Task: estimate the r2SCAN+D3(BJ) result for Pd2PtHf(1 0 0) [I4/mmm, No. 139] (film thickness 5.9 Å).
Answer: surface formation energy 2.6 J/m²

Task: estimate the HSE06 result for Y6C2NTe3(0 1 0) [C2/m, No. 12] (film thickness 16.9 Å) (remark: doubtful: it includes the strain energy of another functional's geometry).
Answer: surface formation energy 1.2 J/m²

Task: estimate the PBEsol result for CuNi3(1 0 0) [Imm2, No. 44] (film thickness 3.7 Å).
Answer: surface formation energy 2.5 J/m²

Task: estimate the LDA result for ordered Hf0.5Ti0.5B2(1 0 0) [I-4m2, No. 119] (film thickness 9.5 Å) (remark: doubtful: it includes the strain energy of another functional's geometry).
Answer: surface formation energy 4.1 J/m²

Q: What does r2SCAN+SOC give for the (001) surface of TiTaSb [I4/mmm] (21.4 Å film)?
A: The surface formation energy is 0.8 J/m².

Q: What does r²SCAN give for the (11-20) surface of FrRuF6 [R-3m] (12.2 Å film)?
A: The surface formation energy is 0.1 J/m².

Q: What does r²SCAN give for the (10-10) surface of ScAgGa [P-62m] (6.4 Å film)?
A: The surface formation energy is 1.5 J/m².

Task: estimate the TM result for the (001) surface of Ba2IrO4 [I4/mmm] (6.6 Å film) (remark: doubtful: it includes the strain energy of another functional's geometry).
Answer: surface formation energy 0.5 J/m²

Q: What does MS0 give for the (110) surface of Au4Si [I-42m] (15.9 Å film) (remark: doubtful: it includes the strain energy of another functional's geometry)?
A: The surface formation energy is 0.9 J/m².

Q: What does SG4 give for Sn4Ni2Pd(0 0 1) [C2/m, No. 12] (film thickness 10.1 Å) (remark: doubtful: it includes the strain energy of another functional's geometry)?
A: The surface formation energy is 1.2 J/m².

Task: estimate the r2SCAN+SOC result for Sn2Rh(1 0 1) [I4/mcm, No. 140] (film thickness 10.6 Å).
Answer: surface formation energy 0.8 J/m²

Task: estimate the PET-OMAD-S (machine-learned potential) result for GaZnNb(1 0 0) [P4/nmm, No. 129] (film thickness 5.5 Å).
Answer: surface formation energy 1.9 J/m²

Task: estimate the r2SCAN+rVV10 result for InCu2LaO4(11-20) [P-3m1, No. 164] (film thickness 9.0 Å).
Answer: surface formation energy 0.8 J/m²

Task: estimate the r2SCAN+rVV10 result for the (100) surface of Ru2Ir3Co2 [C2/m] (4.3 Å film).
Answer: surface formation energy 2.9 J/m²

Task: estimate the PET-OMAD-S (machine-learned potential) result for RuB(0 1 0) [Immm, No. 71] (film thickness 12.3 Å).
Answer: surface formation energy 3.4 J/m²

Task: estimate the r²SCAN result for ordered LaIn0.25Ga0.75(11-20) [R-3m, No. 166] (film thickness 5.3 Å) (remark: doubtful: the cells may differ in a second way, such as a distortion that only some of them made, so their differences needn't come from the stated change).
Answer: surface formation energy 0.8 J/m²

Q: What does r²SCAN give for Ag6Y2Ca(10-10) [P6/mmm, No. 191] (film thickness 14.0 Å)?
A: The surface formation energy is 1.1 J/m².

Task: estimate the LDA result for the (100) surface of In2GaP2As [I-4m2] (8.2 Å film) (remark: doubtful: it includes the strain energy of another functional's geometry).
Answer: surface formation energy 0.8 J/m²

Task: estimate the LDA result for the (010) surface of Hg3SeTe2 [Imm2] (20.3 Å film) (remark: doubtful: it includes the strain energy of another functional's geometry).
Answer: surface formation energy 0.3 J/m²

Task: estimate the HSE06 result for Cu4AuSc5(1 0 1) [P4/mmm, No. 123] (film thickness 12.7 Å) (remark: doubtful: it includes the strain energy of another functional's geometry).
Answer: surface formation energy 1.5 J/m²

Task: estimate the EAM (force field) result for Mo6Ta(0001) [R-3m, No. 166] (film thickness 6.4 Å).
Answer: surface formation energy 2.7 J/m²

Task: estimate the MS2 result for Al3BP3As(1 0 0) [Pmm2, No. 25] (film thickness 9.2 Å) (remark: doubtful: it includes the strain energy of another functional's geometry).
Answer: surface formation energy 0.9 J/m²

Task: estimate the HSEsol result for Cr2CaSrO8(1 0 0) [I-4m2, No. 119] (film thickness 7.4 Å) (remark: doubtful: it includes the strain energy of another functional's geometry).
Answer: surface formation energy 0.3 J/m²

Task: estimate the PET-OMat-S (machine-learned potential) result for Zr6GeBi2(10-10) [P-62m, No. 189] (film thickness 13.2 Å).
Answer: surface formation energy 1.1 J/m²

Task: estimate the r2SCAN+rVV10 result for the (010) surface of RuRhTe4 [P21/c] (12.8 Å film) (remark: doubtful: it includes the strain energy of another functional's geometry).
Answer: surface formation energy 0.8 J/m²

Task: estimate the PBEsol result for Zn3Mo(1 1 1) [Pm-3m, No. 221] (film thickness 4.4 Å).
Answer: surface formation energy 1.9 J/m²

Task: estimate the MS1 result for BiYO3(0001) [R-3, No. 148] (film thickness 14.8 Å) (remark: doubtful: it includes the strain energy of another functional's geometry).
Answer: surface formation energy 1.1 J/m²

Task: estimate the PBEsol result for Ga2NAs(11-20) [R3m, No. 160] (film thickness 5.4 Å).
Answer: surface formation energy 0.5 J/m²

Task: estimate the mBEEF result for Al2GaP3(1 1 0) [C2221, No. 20] (film thickness 10.4 Å) (remark: doubtful: it includes the strain energy of another functional's geometry).
Answer: surface formation energy 1.6 J/m²

Task: estimate the MACE-MPA-0 (machine-learned potential) result for the (100) surface of Sc2SnO2 [I4/mmm] (5.3 Å film).
Answer: surface formation energy 0.8 J/m²

Task: estimate the HSE06 result for Al4Co2Ru3Nb(1 1 0) [P4mm, No. 99] (film thickness 6.4 Å) (remark: doubtful: it includes the strain energy of another functional's geometry).
Answer: surface formation energy 2.4 J/m²

Q: What does MEAM (force field) give for Ni2CoFe2Mn(1 1 0) [P4/mmm, No. 123] (film thickness 6.9 Å)?
A: The surface formation energy is 2.0 J/m².